Crystal, Space group, System, Method, Remark, Result
monoclinic HfO2, P21/c, "N on O's site next to Ti on Hf's site, in its lowest form at each charge", HSE, not checked against measurements, "lowest principal value of the elastic dipole (positive if it expands the crystal) (charge -1, Fermi level at the valence band top) -9.0 eV; middle principal value of the elastic dipole (positive if it expands the crystal) (charge -1, Fermi level at the valence band top) -4.1 eV; highest principal value of the elastic dipole (positive if it expands the crystal) (charge -1, Fermi level at the valence band top) -1.8 eV"
"Mg-substituted ZnO in the layered hexagonal phase, kept flat, with Mg at 66.7% cation-site occupancy", -, "σ = 0, single SQS configuration, Mg₃₂Zn₁₆O₄₈", HSE06 on r²SCAN+rVV10 geometries, not checked against measurements, highest filled level relative to the wurtzite phase's (aligned at the anions) 0.61 eV; lowest empty level relative to the wurtzite phase's (aligned at the anions) 0.22 eV
O(2×2)/Ru(0001) surface with hcp-site O at 1/4 ML coverage, -, "C atom (bonded to 2 H, C and Ru, and to Ru of the surface) of intact adsorbed (2,4-dimethylpentadienyl)(ethylcyclopentadienyl)ruthenium, surface coverage 0.99 nm⁻²", r²SCAN+rVV10, -, shortest bond length C-H 1.09 Å; longest bond length C-H 1.11 Å; bond length C-C 1.44 Å; bond length C-Ru 2.32 Å; bond length C-Ru (to the surface) 2.31 Å; height above the adsorbate-free surface's top heavy atom 1.1 Å
metallic rhodium, "Fm3̄m, No. 225", O in an interstitial site at the coherent twin boundary with (111) twin plane, PBEsol on r²SCAN geometries, not checked against measurements, "segregation energy (on the lowest site in the fault, negative if bound) 0.009 eV"
zincblende aluminium arsenide, -, iron-on-aluminum substitution (FeAl), DD-RSH-CAM, this method missed its lab check on levels, zero phonon line (electron capture at charge 0) 1.35 eV; relaxation energy (electron capture at charge 0) 0.14 eV; mean phonon energy (electron capture at charge 0) 44 meV; lower bound on the Huang Rhys factor (electron capture at charge 0) 3.2; classical barrier to nonradiative capture (electron capture at charge 0) 2.57 eV; emission peak if radiative (electron capture at charge 0) 1.21 eV
substitutional Cl at the O site in a-InGaZnO with In:Ga:Zn = 3:2:1, -, "nearest neighbors of the original O atom: Ga (1.88 Å), Zn (1.98 Å), In (2.36 Å), In (2.58 Å), EF = EC, vs. ½Cl₂ and ½O₂", DD-PBE0, a learned potential made the glass; not checked against measurements; one site in one model, formation energy (charge +1) 1.57 eV
gas-phase dissociative ionization e⁻ + SiCl(NMe2)3 → SiCl(NMe2)2 + NMe2⁺ + 2 e⁻, -, -, ωB97M-V//ωB97X-D3(BJ), "not checked against measurements; a ground state's spin is unsure; the ion is taken intact, though it has a lower isomer", thermochemical threshold energy at 0 K 13.11 eV
"freestanding (001)-oriented Hf₀.₅Zr₀.₅O₂ thin film 2 cation layers thick, cut from the ferroelectric orthorhombic Pca2_1 phase", -, "P ∥ c, alt. Hf/Zr planes, F⁻ ads. on (+) face, O swapped for F on (−) face, 1 each per 26 Å²", LDA on r²SCAN+rVV10 geometries, not checked against measurements; it may have no barrier to the lower form; only metastable, "surface energy (mean of both faces, relative to the crystal and free HF and H2O at 0 K) 1.05 J/m²; energy relative to the bulk monoclinic (P21/c) phase and free HF and H2O at 0 K 909.3 meV per cation; vacuum level at the polarization's positive face minus that at its negative face 0.03 eV"
diffusion of the interstitial O along the Σ5 (310)[001] symmetric tilt grain boundary in L12 Al3Sc, -, -, RPBE, not checked against measurements, "migration barrier (along [001]) 0.64 eV; migration barrier (along [1-30]) 1.06 eV; migration barrier in the easiest direction minus the bulk's 0.12 eV; migration barrier in the easiest direction minus the bulk's, plus the segregation energy -0.69 eV"
adlayer of tmm on Ru/Si-terminated CsCl-type RuSi(110), -, "0.97 nm² cell, tmm: trimethylenemethane", rev-vdW-DF2, "the surface itself rearranges; a forced packing, past saturation", work function (6.2 per nm²) 4.41 eV; mean Bader charge per adsorbate (6.2 per nm²) -0.97 e
bare W(110) slab, -, "Mo(CO)6 adsorbed on a full inhibitor layer of CF3COOH (bound by CF3COOH → C2OF3* + O* + ½ H2; 3.4 per nm²), 1.48 nm² surface unit cell", r²SCAN+rVV10, not checked against measurements, molecular adsorption energy (negative if bound) -0.52 eV
zirconium, "P6₃/mmc, No. 194", Coᵢ migration, optB86b-vdW on r²SCAN geometries, the same calculation in r2SCAN missed its lab check; a lower path may be missing, energy of the highest saddle above the substitutional guest 0.07 eV
Mo(C₆H₆)₂(a) → Mo(C₆H₆)(a) + C₆H₆(a) on the molybdenum (321) surface, -, -, optB88-vdW//rev-vdW-DF2, this method puts whole depositions too far uphill, reaction energy (each species adsorbed separately) -1.16 eV
SiO2 on Si(001) (model 2), -, "Si atom (bonded to 1 H at 1.49 Å, 1 O at 1.63 Å and 2 Si at 2.29 to 2.31 Å; bonded to the added H; 2.3 Å into the Si from the interface) at an O vacancy with added H (charge -1; 1.1 Å into the Si from the interface) in a stack", r²SCAN ΔSCF on HSE06 geometries, atoms' shifts narrowly missed their lab check; one small model of the interface; the passivant doesn't stay bonded at the defect; the frozen core made Si's shifts 12% too large in test molecules, core-level Si 2p binding-energy shift (relative to the same atom without the defect) -0.76 eV
aluminium nitride, "P6₃mc, No. 186", "ordered alloy formed by replacing 1 out of every 8 Al atoms with Sc, wurtzite phase, neutral Al₇ScN₈ cell with P3m1 symmetry", RPBE, -, mean lattice constant a (of the host's cell) 3.201 Å; mean lattice constant c (of the host's cell) 5.081 Å
polar orthorhombic Pca2₁ Hf₀.₅Zr₀.₅O₂ with Al on an Hf site paired with a vacant O site at the 180° domain wall on (010), -, "polar layers in register with no change of tetragonal pattern, alternating cation planes normal to c, complex with q = +1 at (0, 0, 0) and (-0.25, -0.25, -0.25) referred to the non-polar parent cell, O site in 3-fold coordination, domain boundary area of 53 Å² per complex, boundary moving while oxygen ions remain in their cation tetrahedra", LDA on r²SCAN+rVV10 geometries, not checked against measurements, barrier for the same area of wall without the defect 0.080 eV
gaseous NbO2(OH), -, name: hydroxodioxoniobium, binary-encounter-Bethe (BEB) theory on Hartree-Fock orbitals with an ωB97M-V threshold, not checked against measurements; Hartree-Fock's electronic state may differ from DFT's, total electron-impact ionization cross section at 12 eV 0.103 Å²; total electron-impact ionization cross section at 15 eV 0.654 Å²; total electron-impact ionization cross section at 20 eV 2.38 Å²; total electron-impact ionization cross section at 30 eV 4.96 Å²; total electron-impact ionization cross section at 50 eV 7.37 Å²; total electron-impact ionization cross section at 70 eV 8.26 Å²
gaseous Mo(SiH3O)(OH)F2, -, -, ωB97M-V//ωB97X-D3(BJ), -, ground-state spin multiplicity 3
clean Si(100)-p(2×2) surface with asymmetric dimers, -, "surface Si atom (bonded to 3 Si, and to C of the adsorbate; 0.5 Å below the adsorbate-free surface's top heavy atom) beside intact adsorbed W(CO)6, surface coverage 0.85 nm⁻²", HSE06 ΔSCF on r²SCAN+rVV10 geometries, "its lab check passed, but had no case like this; at best metastable, as a reacted form is lower", "core-level Si 2p3/2 binding energy (from the vacuum level of the adsorbate-free surface, calibrated to one measured line) 104.37 eV; core-level Si 2p3/2 binding-energy shift (relative to the substrate's own line) 0.08 eV"
GaEt3 adsorbed on bare Cu(111), -, "coverage 1.14 per nm², intact", vdW-DF2, the same calculation in r2SCAN+rVV10 missed its lab check, adsorption energy (negative if bound) -0.68 eV
hydrolysis of the Si–Ge bond in the SiGe cluster model SiH(GeH₃)(SiH₃)-GeH₃ by H2O in aqueous solution, -, "associative route in pure H₂O, 3 explicit waters in addition to the reactants", LC-ωPBE-D3(BJ)/SMD//B3LYP-D4, "this method missed its lab check; in ωB97M-V/SMD it lies below a neighboring minimum, so is no barrier from that side", "Gibbs energy of the first transition state relative to the separated reactants (Si-O forms and 2 H transfers, 25 °C) 120.3 kJ/mol"
tetragonal MoSi₂(110) surface (Mo/Si-terminated) containing one I-on-Mo point defect 4.6 Å deep, -, -, rev-vdW-DF2, this method missed its lab check on pure metals, "substitution energy (I taken from gaseous HI minus ½ H2, Mo returned to solid Mo) 7.58 eV"
a-In–Ga–Zn–O with cation ratio In:Ga:Zn = 3:1:2, -, "O atom (neighbours Zn at 1.89 Å (which has 4 O), In at 2.06 Å (5 O), In at 2.14 Å (5 O), In at 2.52 Å (6 O); 3.4 Å from the defect) at an O vacancy (charge 0; the missing O was bonded to 2 In, 1 Ga and 1 Zn; nearest metals In at 1.5 Å, In at 1.7 Å, Ga at 2.3 Å, Zn at 2.9 Å and Ga at 3.4 Å), smeared by 1 eV, energy axis anchored to the peak position measured for ZnO", LAK with a full core hole on r²SCAN geometries, such values missed their lab check; a learned potential made the glass; includes a lasting rearrangement of the glass, onset of the O K-edge absorption (where the cross-section reaches 0.25 Mb) 531.40 eV; centroid of the O K-edge absorption (over 528 to 548 eV) 538.60 eV; peak energy of the O K-edge absorption (1st of 4 peaks) 533.7 eV; peak energy of the O K-edge absorption (2nd of 4 peaks) 537.6 eV; peak energy of the O K-edge absorption (3rd of 4 peaks) 540.6 eV; peak energy of the O K-edge absorption (4th of 4 peaks) 547.2 eV
Al(CH₂CHCH₂)(N(CH₃)₂)(ads) → Al(CH₂CHCH₂)(ads) + N(CH₃)₂(ads) on IrAl(110) (Al/Ir-terminated), -, -, RPBE//rev-vdW-DF2, -, activation barrier from the adsorbed reactant 0.95 eV
low-density amorphous InGaZnO₄ (5.53 g/cm³), -, "O atom (bonded to 1 Ga and 2 Zn at 1.84 to 1.95 Å), pristine, quenched model 8", HSE06 on r²SCAN geometries, such values missed their lab check; a learned potential made the glass, quadrupole coupling C_Q of ¹⁷O 5.78 MHz
gaseous BiF2⁺, -, "singlet, cation of: bismuth difluoride", ωB97X-D3(BJ), -, Bi-F distance (center to ligand) 1.934 Å; F-Bi-F angle 95 degrees
α-quartz silicon dioxide, -, "interstitial hydrogen neighboring a magnesium-on-silicon substitution (Hᵢ–Mg_{Si}), charge -1, atom: O with 1 H at 0.99 Å, 1 Si at 1.64 Å and 1 Mg at 2.07 Å, 1.0 Å from the defect", r²SCAN, -, Bader charge of O (ground state) -1.51 e; change in the Bader charge of O (from the perfect crystal) 0.11 e
manganese-doped tetragonal HfO₂ (space group P42/nmc) with Mn on 6.25% of its cation sites and compensating vacancies on 3.12% of its O sites, -, "σ = 0, single SQS configuration, Hf₃₀Mn₂O₆₂", GGA-PBEsol, "not checked against measurements; the tetragonal cell is distorted, and is tetragonal only on average", mean optical permittivity 5.14
clean RuAl(110), -, "surface Ru atom (bonded to 6 Al and 4 Ru, and to Cl of the adsorbate; level with the adsorbate-free surface's top heavy atom; one of 4 alike) beside intact adsorbed TiCl4, surface coverage 1.00 nm⁻²", r²SCAN+rVV10, "partly dissociated, with a bond stretched by over 18%; at best metastable, as a reacted form is lower", shortest bond length Ru-Al 2.57 Å; longest bond length Ru-Al 2.60 Å; shortest bond length Ru-Ru 2.97 Å; longest bond length Ru-Ru 2.99 Å; bond length Ru-Cl (to the adsorbate) 2.74 Å
gaseous VF3, -, -, PBE0-D3(BJ), -, energy of the broken-symmetry singlet relative to the triplet 33.6 kJ/mol
gas-phase reaction InMe2Et → InMe2 + Et, -, -, r²SCAN-D4//PBE0-D3(BJ), not checked against measurements, bond dissociation enthalpy at 298 K 213.4 kJ/mol
V_O defect in the interface region of a-Al₂O₃ on a-SiO₂, -, "distance to interface 1 = 3.7 Å, in a-Al₂O₃, Al coordination number 3", TASK, one site in one model; shallow levels aren't counted; includes a wider rearrangement of the stack; a lower structure may be missing, stable charge with the Fermi level at the VBM of amorphous Al2O3 2 e; stable charge with the Fermi level at the CBM of amorphous Al2O3 0.00 e